crystal	space group	case	method	remark	surface energy per unit area [J/m²]
ordered Ga0.875Al0.125Sb	F-43m, No. 216	(111) slab	r2SCAN+rVV10	may be polar	0.91
C5Sc4	Pbam, No. 55	(120) slab	r2SCAN+rVV10	-	1.78
Q-phase NaNbO3	-	(100) slab	r2SCAN+rVV10	-	1.02
Mg3MoO6	R-3	(01-12) surface	r2SCAN+U	-	1.10
GaHf4N2	Cmcm, No. 63	(131) slab	GGA-PBEsol	-	2.09
1T-HfTe2	P-3m1	(0001) surface	r²SCAN	-	0.04
NbO5W	C2/c, No. 15	(11-2) slab, different surface termination	r²SCAN	-	0.64
Hf5TaGe4	P4/m	(310) surface	r²SCAN	-	2.10
Ir2Tm	Fd-3m, No. 227	(111) slab	r²SCAN	-	2.26
Pd2BiTe	P-6m2	(10-10) surface	r2SCAN+rVV10	-	0.84
LiGdTe2	R-3m	(10-14) surface	r2SCAN+rVV10	-	0.48
Sb4(BO4)(PO4)3	Cm	(001) surface	r2SCAN+rVV10	perhaps lowered by a distortion	0.45
Fe8Al3	R-3m	(01-18) surface	r²SCAN	-	2.27
Ba2Bi3Ca2	C2/m, No. 12	(111) slab	r2SCAN+rVV10	-	0.54
BaPt3Cu2	P6/mmm	(10-11) surface	r²SCAN	-	1.49
BaSn	Cmcm, No. 63	(010) slab	r²SCAN	-	0.30
C4F12P2	P21/c, No. 14	(11-1) slab	r2SCAN+rVV10	-	0.10
Ni7Ta3	P-1, No. 2	(001) slab, NM calculation	r²SCAN	-	2.75
GdMo5O8	P21/c, No. 14	(110) slab	r²SCAN	-	2.08
half-Heusler AsLiZn	-	(331) slab	r²SCAN	-	0.59
fresnoite-type O8Rb2V3	-	(301) slab	r2SCAN+U	may be polar	0.65
La17O36Sn6W	P1, No. 1	(1-20) slab	r²SCAN	-	0.53
Ag7Cr8CuHf8S32	Fmm2, No. 42	(111) slab	r²SCAN	perhaps lowered by a distortion	0.79
Cu2SnTe3	Cc, No. 9	(001) slab	r2SCAN+rVV10	-	0.41